Computed values

Task: estimate the HSE06 result for the S–Zr complex (S$_{O}$–Zr$_{Hf}$) in monoclinic HfO$_{2}$ (P2$_{1}$/c) (charge -1, spin 1/2, on the O site with 3 Hf at a mean 2.08 Å, about C1 symmetry, nucleus: Hf with 7 O at 2.05 to 2.25 Å, 3.3 Å from the atom with the most spin).
Answer: net spin on the atom (in its Voronoi cell) 0.028 electrons and net d spin on the atom (in its PAW sphere) 0.027 electrons

Q: What does r²SCAN on HSE06 geometries give for a Pd substitutional on Si (Pd$_{Si}$) in 4H-SiC (P6$_{3}$mc) (4H polytype, charge -1, spin 3/2, on the hexagonal site of Si, about C3v symmetry, nucleus: Si with 4 C at 1.87 to 1.89 Å, 6.18 Å from the atom with the most spin, mean of 3 alike)?
A: The net spin on the atom (in its Voronoi cell) is 0.004 electrons.